First-principles data

trirutile Ta2VO6 by r2SCAN → density 8.15 g/cm³, energy above the convex hull of competing phases -47 meV/atom, atomization energy per atom 7.15 eV atom⁻¹